Computed values

MgIrPdIn (F4̄3m)
functional: DFT (r2SCAN)
states at the Fermi level: 0.38 per eV per atom